Simulation summary

crystal & case & method & remark & stable charge q for E$_F$ at the VBM of monoclinic HfO$_2$ [e] & defect charge state favoured when the Fermi level sits at the conduction-band minimum of m-HfO$_2$ [e] \\
\hline
H interstitial near the m-HfO$_2$(001)/a-SiO$_2$ interface & z = 3.4 Å into a-SiO$_2$ (z = 0 at interface 2), nearest bonded atoms 1 O at q = +1 and 1 Si at q = -1 & r²SCAN & one site in one model; shallow levels aren't counted; its depth differs with its charge & 1 & -1 \\